- tetragonal HSeTl (I4/m, tetragonal): r2SCAN meta-GGA heat of formation -0.23 eV/atom
- tetragonal yttrium iridium phosphide YIrP (I4_1md, tetragonal), wavelength: 1240, thickness: 10: r2SCAN, for the best-conducting or the mean polarisation lowest plasmon excitation energy (polarization-averaged or polarized along the best-conducting direction) 18.46 eV
- La2ZnO4 (Cmce): r2SCAN meta-GGA theoretical density 6.88 g/cm^3, cohesive energy per atom 6.00 eV/atom
- monoclinic ordered Zr0.5Ti0.5SeS2 (Pm, monoclinic): r2SCAN+rVV10 (remark: or more) hole effective mass in the heaviest direction 50 m_0
- CaMg2As2 (P-3m1): r2SCAN meta-GGA hole effective mass in the heaviest direction 1.04 m_0, separation ΔE between the top valence band and the next lower band at the hole band edge 0.14 eV, minimum CB to CB+1 separation ΔE_min around the CBM 1.09 eV, minimum VB1–VB2 splitting over states near the VBM 0.06 eV, absolute CBM offset between spin channels 0.00 eV, abs(E_v↑ − E_v↓) 0.00 eV
- cubic lanthanum germanide La4Ge3 (I-43d, cubic): r2SCAN+rVV10 theoretical density 6.30 g/cm^3, formation energy with respect to competing phases -48 meV per atom, cohesive energy per atom 5.14 eV/atom, density of states at the Fermi energy 0.03 per eV per atom
- LiInGa (Pnma): r2SCAN meta-GGA atomic volume 20.3 A^3/atom
- TaW4SiB2 (I4/mcm): r2SCAN meta-GGA theoretical density 15.62 g/cm^3, formation energy with respect to competing phases 30 meV per atom, cohesive energy per atom 7.47 eV/atom, density of states at the Fermi energy 0.47 per eV per atom
- cubic Li-Sr-Tl compound Li2SrTl (Fm-3m, cubic): r2SCAN meta-GGA atomic volume 24.5 A^3/atom
- tetragonal strontium beryllium nitride SrBe2N2 (I4/mcm, tetragonal): DD-r2SCANH with spin-orbit coupling calculated band gap 3.87 eV
- AlI3 (Pnma): r2SCAN+rVV10 principal component of the electric field gradient at the iodine nucleus 52.16 10²¹ V/m², field-gradient asymmetry (V_xx − V_yy)/V_zz at the I nucleus 0.04, highest ¹²⁷I nuclear quadrupole resonance (NQR) frequency 260.2 MHz
- cubic Li3SbSe3 (P2_13, cubic): r2SCAN+rVV10 heat of formation -0.93 eV/atom